Compound; Symmetry; Case; Functional; Remark; Surface formation energy [J/m2]; measured
BiZnK; P4/nmm; (100) facet, 7.1 Å film; GGA-PBEsol; -; 0.31; -
Au2NiPd; P4/mmm; (110) facet, 6.2 Å film; GGA-PBE; -; 1.26; -
hcp Zn; -; (0001) facet, 7.4 Å film; GGA-PBE; -; 0.28; surface energy = 0.575 J/m² (hcp, single crystal, (0001) face, cleavage)
columbite-type SnO2; -; (100) facet, 9.6 Å film; PBEsol+D3(BJ); doubtful: it includes the strain energy of another functional's geometry; 1.94; -